First-principles data

Formula & Space group & Case & Functional & Density of states within about 0.2 eV of the Fermi level [states/eV per atom] & Energy relative to the unstrained cell [meV/atom] & Mean in-plane stress, positive in tension [GPa] \\
\hline
Ra2YMoO6 & Fm-3m & +1.5% biaxial strain in the (001) plane, other dimensions held & r²SCAN+rVV10 & 0.403 & 7.558 & 5.092 \\